Crystal  Space group  Theory  Remark  Orientationally averaged effective hole mass (harmonic average) [m_0]
Cd2 Cl1 I3  R-3m  PBEsol+D3  doubtful  0.866